Simulation summary

Q: What does LDA give for tetragonal Ca1 Cu2 S4 Si1 in I-42m (+1.6% axial strain in the [100] direction)?
A: The lowest zone-center optical phonon frequency (negative if imaginary) is 54.20 cm⁻¹.

Task: estimate the GGA-PBEsol result for orthorhombic Al2 As3 Ga2 Sb1 in Cmm2 (+1% axial strain in the [010] direction).
Answer: lowest zone-center optical phonon frequency (negative if imaginary) 63.97 cm⁻¹

Q: What does GGA-PBEsol give for rock salt gallium(III) nitride in Fm-3m ((110) in-plane biaxial strain of +4.5%, no out-of-plane cell relaxation)?
A: The lowest zone-center optical phonon frequency (negative if imaginary) is -144.2 cm⁻¹.

Q: What does r²SCAN give for rhombohedral Al2 Bi3 Ga1 H3 Rb3 in R3 (+1% axial strain in the [1-100] direction)?
A: The lowest zone-center optical phonon frequency (negative if imaginary) is 46.93 cm⁻¹.

Task: estimate the HSEsol result for hexagonal B2 Ni1 in P63/mmc.
Answer: lowest zone-center optical phonon frequency (negative if imaginary) 224.6 cm⁻¹

Task: estimate the PET-OMat-S (machine-learned potential) result for rhombohedral C7 Si1 in R3m.
Answer: lowest zone-center optical phonon frequency (negative if imaginary) 225.9 cm⁻¹

Task: estimate the GGA-PBEsol result for KNa4Cl5 in R-3m.
Answer: lowest zone-center optical phonon frequency (negative if imaginary) 53.64 cm⁻¹

Task: estimate the SevenNet-0 (machine-learned potential) result for cubic Cu1 La1 Ni4 in F-43m.
Answer: lowest zone-center optical phonon frequency (negative if imaginary) 45.84 cm⁻¹